| Formula | Space group | System | Theory | Remark | Result |
|---|---|---|---|---|---|
| RbBa₄Sb₃O | I4/mcm | - | r2SCAN+rVV10 | - | u_rms of O along c at 298 K 0.110 Å; r.m.s. amplitude of thermal vibration of O transverse to the c-axis at T = 298 K 0.127 Å |
| mercury cadmium sulfide (Hg₂CdS₃) | Cmc2₁ | at 300 K | r2SCAN+rVV10 | - | median mean free path Λ of thermal energy carriers 4.9 nm; median vg of heat-carrying phonons 1.3 km s⁻¹; median relaxation time of heat-carrying phonons 3.5 ps |
| Sc2O2S | P63/mmc | - | DFT (r2SCAN) | - | largest ωLO among the polar modes 620 cm-1 |
| Ba₂CuPO | P2₁/m | - | DFT (r2SCAN) | without LO-TO splitting | highest Γ-point phonon frequency 357 cm-1 |